formula	method	adsorbate net charge from Bader charge analysis [e]	work function change upon adsorption at one adsorbate per 1.19 nm² [eV]	highest-frequency harmonic mode of the adsorbate [1/cm]
cyclo[C(O)CCHCHCHCH](ads) on Ir(100)	rev-vdW-DF2	-0.55	-0.81	3081